Calculated properties

RuCl2(CO)3* + Si(CH3)3* → RuCl(CO)3* + SiCl(CH3)3* on Ru(0001) was studied in rev-vdW-DF2 (remark: an earlier saddle may be higher), where its Ru-Cl distance in the transition state (breaking bond) equals 3.51 Å, its Cl-Si distance in the transition state (forming bond) equals 2.52 Å, its magnitude of the transition state's imaginary frequency (rigid slab) equals 148 cm-1, its net Bader charge on the adsorbate in the transition state equals -1.26 e and its zero-point correction to the forward barrier equals 0.02 eV.